Calculated properties

A neutral aluminum vacancy in YAuAl (Pnma) was studied in DFT (r2SCAN), where its total magnetic moment change ΔM upon vacancy formation equals 0.00 Bohr magnetons. Within DFT (r2SCAN), a neutral silver vacancy in Ag₂GeTe₂S (Cmc2₁) is found to have a total magnetic moment change ΔM upon vacancy formation of 0.00 Bohr magnetons. A neutral oxygen vacancy in zircon-type dysprosium orthoarsenate was studied in DFT (r2SCAN) (remark: 4f moments left out), where its total magnetic moment change ΔM upon vacancy formation equals 0.00 Bohr magnetons. Within r²SCAN+rVV10, a neutral bismuth vacancy in Bi₃O₂Se₃ (I4/mmm) (remark: unsure) is found to have a total magnetic moment change ΔM upon vacancy formation of 0.00 Bohr magnetons. A neutral oxygen vacancy in LaZrSbO₆ (P312) was studied in hybrid DFT (HSE06), where its total magnetic moment change ΔM upon vacancy formation equals 0.00 Bohr magnetons. Within DFT (r2SCAN), a neutral Nb vacancy in NbPt6Cd (P4/mmm) is found to have a total magnetic moment change ΔM upon vacancy formation of 0.00 Bohr magnetons. A neutral selenium vacancy in K₂Pd₃Se₄ (Fddd) was studied in r²SCAN+rVV10, where its total magnetic moment change ΔM upon vacancy formation equals 0.00 Bohr magnetons. A neutral tellurium vacancy in Cu₂BeSiTe₄ (I4̄) was studied in r²SCAN+rVV10, where its total magnetic moment change ΔM upon vacancy formation equals 0.00 Bohr magnetons. A neutral aluminum vacancy in BaAg₃Al₅ (Cmcm) was studied in DFT (r2SCAN), where its total magnetic moment change ΔM upon vacancy formation equals 0.00 Bohr magnetons. Within DFT (r2SCAN), a neutral S vacancy in 2H-LiNbS2 (P63/mmc) is found to have a total magnetic moment change ΔM upon vacancy formation of 0.00 Bohr magnetons. A neutral tellurium vacancy in arsenopyrite-type RuSbTe was studied in r²SCAN+rVV10, where its total magnetic moment change ΔM upon vacancy formation equals 0.00 Bohr magnetons. A neutral Y vacancy in Y5Sb3 (P63/mcm) was studied in DFT (r2SCAN), where its total magnetic moment change ΔM upon vacancy formation equals -1.23 Bohr magnetons. A neutral oxygen vacancy in Ca₄Nb₂O₉ (P2₁/c) was studied in hybrid DFT (HSE06), where its total magnetic moment change ΔM upon vacancy formation equals 0.00 Bohr magnetons. Within DFT (r2SCAN), a neutral Se vacancy in CuGa3As2Se2 (P-4m2) is found to have a total magnetic moment change ΔM upon vacancy formation of 0.00 Bohr magnetons. Within DFT (r2SCAN), a neutral oxygen vacancy in Li₇Nb₁₂O₂₄ (P1̄) is found to have a total magnetic moment change ΔM upon vacancy formation of -0.98 Bohr magnetons. A neutral tellurium vacancy in AgIn₂AlSb₂Te₂ (P4̄m2) was studied in r²SCAN+rVV10, where its total magnetic moment change ΔM upon vacancy formation equals 0.00 Bohr magnetons. A neutral cadmium vacancy in MgCdGe₂As₄ (I4̄) was studied in r²SCAN+rVV10, where its total magnetic moment change ΔM upon vacancy formation equals 0.00 Bohr magnetons. A neutral nitrogen vacancy in Zr₅O₂N₅ (C2/m) was studied in DFT (r2SCAN), where its total magnetic moment change ΔM upon vacancy formation equals 0.00 Bohr magnetons. A neutral oxygen vacancy in Fe₂SiO₄ (ferrous orthosilicate) (R3m) was studied in DFT (r2SCAN), where its total magnetic moment change ΔM upon vacancy formation equals 0.00 Bohr magnetons. Within DFT (r2SCAN), a neutral sulfur vacancy in chalcopyrite AIS (I4̄2d) is found to have a total magnetic moment change ΔM upon vacancy formation of 0.00 Bohr magnetons. Within DFT (r2SCAN), a neutral Zn vacancy in CdZnSe2 (P-4m2) is found to have a total magnetic moment change ΔM upon vacancy formation of 0.00 Bohr magnetons. A neutral silver vacancy in Ag₂GaBSe₄ (I4̄) was studied in DFT (r2SCAN), where its total magnetic moment change ΔM upon vacancy formation equals 0.00 Bohr magnetons. A neutral Ga vacancy in LaGaTe2 (R-3m) was studied in r²SCAN+rVV10, where its total magnetic moment change ΔM upon vacancy formation equals 0.00 Bohr magnetons. A neutral Mn vacancy in Sr16Mn8O29 (P1) was studied in r²SCAN+U, where its total magnetic moment change ΔM upon vacancy formation equals 5 Bohr magnetons. Within DFT (r2SCAN), a neutral silicon vacancy in Gd₃Si₂O₈Br (Pnma) is found to have a total magnetic moment change ΔM upon vacancy formation of 2 Bohr magnetons. A neutral oxygen vacancy in Ga₂Al₃O₈ (C2/m) was studied in DFT (r2SCAN), where its total magnetic moment change ΔM upon vacancy formation equals -2.01 Bohr magnetons. A neutral Al vacancy in Na7Al2Sb5 (P21/m) was studied in r²SCAN+rVV10, where its total magnetic moment change ΔM upon vacancy formation equals 1 Bohr magnetons. A neutral oxygen vacancy in K₄Hf₅O₁₂ (P3̄m1) was studied in DFT (r2SCAN), where its total magnetic moment change ΔM upon vacancy formation equals 0.00 Bohr magnetons. A neutral selenium vacancy in spinel La₂CdSe₄ was studied in r²SCAN+rVV10 (remark: unsure), where its total magnetic moment change ΔM upon vacancy formation equals 0.00 Bohr magnetons. A neutral N vacancy in LuZr2N3 (C2/m) was studied in DFT (r2SCAN), where its total magnetic moment change ΔM upon vacancy formation equals 0.00 Bohr magnetons. Within DFT (r2SCAN), a neutral Ru vacancy in YNiRuGe2 (I-4m2) is found to have a total magnetic moment change ΔM upon vacancy formation of 0.00 Bohr magnetons. Within DFT (r2SCAN), a neutral sulfur vacancy in AgZn₃InS₅ (P1) is found to have a total magnetic moment change ΔM upon vacancy formation of 0.00 Bohr magnetons.